Within rev-vdW-DF2, a neutral N monovacancy (V<sub>N</sub>) (next to 6 Hf) in MgHf<sub>3</sub>N<sub>4</sub> (space group Pm-3m, No. 221) (32 atoms per supercell) is found to have a density of states within about 0.4 eV of the Fermi level of 0.185 states/eV per atom.

A neutral Te-on-Ge antisite defect (Te<sub>Ge</sub>) in Y<sub>8</sub>Ge<sub>3</sub>SbTe<sub>4</sub> (space group R-3m, No. 166) (32 atoms per supercell) was studied in DFT-r2SCAN, where its density of states within about 0.4 eV of the Fermi level equals 0.264 states/eV per atom.

Mn substituting for Fe (Mn<sub>Fe</sub>) in FeCoB<sub>2</sub> (space group Amm2, No. 38) (substituted fraction x = 1/6) was studied in DFT-PBEsol, where its density of states within about 0.4 eV of the Fermi level equals 0.733 states/eV per atom, its spin polarisation near the Fermi level equals -22.44 %, its net spin moment of the cell equals 5.37 μB and its largest spin moment on one atom equals 1.385 μB.

BaCu2AgIn (space group I4mm) was studied in SCAN+rVV10, where its density of states within about 0.4 eV of the Fermi level equals 0.434 states/eV per atom.